GaCoRhMn (space group F-43m), vanadium-on-Mn substitution, 1 out of 8
functional: PBEsol+DMFT
largest lasting moment of a d shell in the paramagnet: 3.620 μB
largest instantaneous moment of a d shell: 3.773 μB

L12-ordered PtFe3, Ir-on-Pt substitution (IrPt), 1 out of 8
functional: PBEsol+DMFT
largest lasting moment of a d shell in the paramagnet: 2.262 μB
largest instantaneous moment of a d shell: 2.636 μB

MnPt (space group P4/mmm), Ta-on-Mn substitution (TaMn), 1 out of 16
functional: PBEsol+DMFT
largest lasting moment of a d shell in the paramagnet: 3.796 μB
largest instantaneous moment of a d shell: 3.918 μB

B2 RuTi (space group Pm-3m), Er-on-Ti substitution (ErTi), 1 out of 16
functional: PBEsol+DMFT
largest lasting moment of a d shell in the paramagnet: 0.054 μB
largest instantaneous moment of a d shell: 1.557 μB

Zr2VCN2 (space group P3m1)
functional: PBEsol+DMFT
largest lasting moment of a d shell in the paramagnet: 0.361 μB
largest instantaneous moment of a d shell: 1.830 μB

FeNi2 (space group P-62m), neutral Fe vacancy (site 2 of 2), 27-atom cell
functional: PBEsol+DMFT
largest lasting moment of a d shell in the paramagnet: 2.642 μB
largest instantaneous moment of a d shell: 2.832 μB

CaRhSi (space group P4/nmm), (100) surface, 4.1 Å film
functional: PBEsol+DMFT
largest lasting moment of a d shell in the paramagnet: 0.064 μB
largest instantaneous moment of a d shell: 1.082 μB
mass enhancement of the quasiparticles: 1.040

MoTa2Si2C5 (space group P3m1), neutral antisite C on the Mo sublattice (CMo), simulation box of 40 atoms
functional: PBEsol+DMFT
largest lasting moment of a d shell in the paramagnet: 0.191 μB
largest instantaneous moment of a d shell: 1.753 μB